DFT results

crystal  symmetry  method  G_VRH [GPa]  VRH Young's modulus [GPa]  Hill-averaged Poisson ratio  empirically estimated Vickers hardness [GPa]  polycrystalline P-wave velocity [km s⁻¹]  transverse sound velocity vt of the polycrystalline aggregate [km s⁻¹]
orthorhombic Ga2InSb3  Cmc21, no. 36  DFT (PBEsol)  26.12  66.31  0.269  3.944  3.833  2.153